hexagonal perovskite Ba<sub>5</sub>Nb<sub>4</sub>O<sub>15</sub>, neutral Va<sub>O</sub> defect; r2SCAN meta-GGA; total magnetic moment change ΔM upon vacancy formation: 0.01 μB
Sc5As4S (space group Immm), neutral S vacancy; r2SCAN meta-GGA; total magnetic moment change ΔM upon vacancy formation: 0.00 μB
Hf1 O6 Sn2 (space group Pnnm, #58), neutral Va<sub>O</sub> defect; r2SCAN meta-GGA; total magnetic moment change ΔM upon vacancy formation: 0.00 μB
S3 Sb1 Tl3 (space group R3m, #160), neutral Va<sub>S</sub> defect; r2SCAN meta-GGA; total magnetic moment change ΔM upon vacancy formation: 0.00 μB
Se1 Sn2 Te2 (space group R-3m, #166), neutral Va<sub>Se</sub> defect; r2SCAN+rVV10; total magnetic moment change ΔM upon vacancy formation: 0.00 μB
Cu1 S3 Ta1 (space group Pnma, #62), neutral Va<sub>Cu</sub> defect; r2SCAN meta-GGA; total magnetic moment change ΔM upon vacancy formation: 0.00 μB
Ag2MgGeO4 (space group I-4), neutral Mg vacancy; r2SCAN meta-GGA; total magnetic moment change ΔM upon vacancy formation: 2 μB
Li4GeS4 (space group Pnma), neutral S vacancy; r2SCAN+rVV10; total magnetic moment change ΔM upon vacancy formation: 0.00 μB
Al8 C3 N4 (space group R-3m, #166), neutral Va<sub>N</sub> defect; r2SCAN meta-GGA; total magnetic moment change ΔM upon vacancy formation: 0.00 μB
Ga1 Na2 Pt3 (space group R-3m, #166), neutral Va<sub>Pt</sub> defect; r2SCAN meta-GGA; total magnetic moment change ΔM upon vacancy formation: 0.00 μB
Ga3 Pt2 (space group P-3m1, #164), neutral Va<sub>Ga</sub> defect; r2SCAN meta-GGA; total magnetic moment change ΔM upon vacancy formation: 0.00 μB
Mo2 S3 Se1 (space group P-6m2, #187), neutral Va<sub>Mo</sub> defect; r2SCAN+rVV10; total magnetic moment change ΔM upon vacancy formation: 2.87 μB